Zr₇O₈N₄ (P1)
functional: DFT-r2SCAN
mass density: 5.87 g/cm³
energy relative to the most stable decomposition products: 16 meV atom⁻¹
atomisation energy per atom: 7.31 eV per atom

Ag₂SiTe₃ (Cmc2₁)
functional: r2SCAN+rVV10
mass density: 5.80 g/cm³
energy relative to the most stable decomposition products: 22 meV atom⁻¹
atomisation energy per atom: 3.17 eV per atom

La₂Ir₃Sn₅ intermetallic (Ibam)
functional: DFT-r2SCAN
mass density: 10.53 g/cm³
energy relative to the most stable decomposition products: 15 meV atom⁻¹
atomisation energy per atom: 5.23 eV per atom
Fermi-level density of states: 0.45 per eV per atom

ThIrPt2B (P4mm)
functional: DFT-r2SCAN
mass density: 16.69 g/cm³
energy relative to the most stable decomposition products: 15 meV atom⁻¹
atomisation energy per atom: 7.07 eV per atom
Fermi-level density of states: 0.13 per eV per atom

lutetium scandium tantalum oxide (Lu₇ScTa₈O₃₂) (C2)
functional: r2SCANh
mass density: 9.25 g/cm³
energy relative to the most stable decomposition products: 5 meV atom⁻¹

Mg3In2Se6 (R3)
functional: r2SCAN+rVV10
mass density: 4.24 g/cm³
energy relative to the most stable decomposition products: 34 meV atom⁻¹
atomisation energy per atom: 3.52 eV per atom

strontium hafnium titanium oxide (Sr₈HfTi₇O₂₄) (I4mm)
functional: r2SCAN+U
mass density: 5.43 g/cm³
energy relative to the most stable decomposition products: 10 meV atom⁻¹

Co4Pd3 (I4/mmm)
functional: DFT-r2SCAN
mass density: 10.38 g/cm³
energy relative to the most stable decomposition products: 46 meV atom⁻¹
atomisation energy per atom: 4.43 eV per atom
Fermi-level density of states: 0.77 per eV per atom

iridium silicide (Ir₃Si₂) (P6̄m2)
functional: DFT-r2SCAN
mass density: 14.02 g/cm³
energy relative to the most stable decomposition products: 498 meV atom⁻¹
atomisation energy per atom: 6.32 eV per atom
Fermi-level density of states: 0.66 per eV per atom
lab value: Ir3Si2 (hexagonal, P63/mmc): density 15.22 g/cm³

titanium vanadium oxide (Ti₂VO₅) (C2/c)
functional: r2SCAN+U
mass density: 4.40 g/cm³
energy relative to the most stable decomposition products: 11 meV atom⁻¹

Y₅Sb₄S (I4/m)
functional: DFT-r2SCAN
mass density: 5.67 g/cm³
energy relative to the most stable decomposition products: 22 meV atom⁻¹
atomisation energy per atom: 4.92 eV per atom
Fermi-level density of states: 0.21 per eV per atom

Al₄(P₂S₆)₃ (C2)
functional: r2SCAN+rVV10
mass density: 2.53 g/cm³
energy relative to the most stable decomposition products: -15 meV atom⁻¹
atomisation energy per atom: 3.89 eV per atom

Y₂Ni intermetallic (C2/m)
functional: DFT-r2SCAN
mass density: 5.34 g/cm³
energy relative to the most stable decomposition products: 6 meV atom⁻¹
atomisation energy per atom: 4.55 eV per atom
Fermi-level density of states: 0.85 per eV per atom

Y₁₆SiC₇S₈ (P1̄)
functional: DFT-HSE06
mass density: 4.77 g/cm³
energy relative to the most stable decomposition products: 40 meV atom⁻¹

magnesium tantalum nitride (Mg₂TaN₃) (Cmc2₁)
functional: DFT-r2SCAN
mass density: 5.70 g/cm³
energy relative to the most stable decomposition products: 53 meV atom⁻¹
atomisation energy per atom: 5.56 eV per atom

chromium iridium nitride (Cr₇IrN₁₆) (Amm2)
functional: DFT-r2SCAN
mass density: 6.45 g/cm³
energy relative to the most stable decomposition products: 361 meV atom⁻¹
atomisation energy per atom: 4.65 eV per atom
Fermi-level density of states: 0.32 per eV per atom

palladium tin fluoride (PdSnF₆) (R3̄)
functional: DFT-r2SCAN
mass density: 4.98 g/cm³
energy relative to the most stable decomposition products: -58 meV atom⁻¹
atomisation energy per atom: 3.78 eV per atom

AgZnAl₂ intermetallic (R3̄m)
functional: DFT-r2SCAN
mass density: 5.91 g/cm³
energy relative to the most stable decomposition products: 28 meV atom⁻¹
atomisation energy per atom: 2.88 eV per atom
Fermi-level density of states: 0.26 per eV per atom

NiSi3 (P21/m)
functional: DFT-r2SCAN
mass density: 4.24 g/cm³
energy relative to the most stable decomposition products: 127 meV atom⁻¹
atomisation energy per atom: 4.80 eV per atom
Fermi-level density of states: 0.28 per eV per atom

SrLa₃₁ intermetallic (Pm3̄m)
functional: DFT-r2SCAN
mass density: 5.86 g/cm³
atomisation energy per atom: 3.86 eV per atom
Fermi-level density of states: 1.231 per eV per atom

double perovskite strontium aluminum niobate
functional: r2SCAN+rVV10
mass density: 5.54 g/cm³
atomisation energy per atom: 6.52 eV per atom

Nb₃SiTe₆ (Pnma)
functional: r2SCAN+rVV10
mass density: 6.81 g/cm³
energy relative to the most stable decomposition products: -2 meV atom⁻¹
atomisation energy per atom: 4.58 eV per atom
Fermi-level density of states: 0.35 per eV per atom
lab value: density 6.991 g/cm³ (orthorhombic, single crystal, calculated from X-ray cell)

hafnium zirconium oxide (Hf₂Zr₂O) (C2/m)
functional: DFT-r2SCAN
mass density: 9.84 g/cm³
energy relative to the most stable decomposition products: 28 meV atom⁻¹
atomisation energy per atom: 6.58 eV per atom
Fermi-level density of states: 0.43 per eV per atom

titanium molybdenum carbide (Ti₃MoC₃) (Cmcm)
functional: DFT-r2SCAN
mass density: 5.81 g/cm³
energy relative to the most stable decomposition products: 79 meV atom⁻¹
atomisation energy per atom: 6.83 eV per atom
Fermi-level density of states: 0.28 per eV per atom